Calculated properties

Sn4HfS6Se4 (space group P3m1, trigonal) (-1.5% isotropic strain within the (0001) plane) was studied in rVV10, where its lowest optical phonon at the zone centre (negative if imaginary) equals 13.14 cm⁻¹. PbAlLa (space group I41md, tetragonal) was studied in DFT-LDA, where its lowest optical phonon at the zone centre (negative if imaginary) equals -90.68 cm⁻¹.